{"compound": "surface reaction cyclo[CCHCH(O)CH2CH2CH](ads) → cyclo[CCCH2CH2CH(O)CH](ads) + H(ads) on Ru(0001)", "method": "harmonic transition-state theory on RPBE//rev-vdW-DF2", "log10 of the forward rate constant in s⁻¹ (200 °C)": 8.2, "log10 of the forward rate constant in s⁻¹ (300 °C)": 9.1, "log10 of the forward rate constant in s⁻¹ (400 °C)": 9.7, "log10 of the backward rate constant in s⁻¹ (300 °C, per site at unit coverages)": 7.0}
{"compound": "reaction Mo((CH3)3CN)2Cl2* + Zn* → Mo((CH3)3CN)2Cl* + ZnCl* on Mo(110)", "method": "harmonic transition-state theory on rev-vdW-DF2", "remark": "this method missed its lab check on barriers", "log10 of the forward rate constant in s⁻¹ (200 °C, per site at unit coverages)": 7.7, "log10 of the forward rate constant in s⁻¹ (300 °C, per site at unit coverages)": 8.7, "log10 of the forward rate constant in s⁻¹ (400 °C, per site at unit coverages)": 9.4, "log10 of the backward rate constant in s⁻¹ (300 °C, per site at unit coverages)": 12.1}